Calculated properties

r2SCAN gives CsCdAsS3 in No. 40 a magnetic moment per atom of 0.00 Bohr magnetons per atom.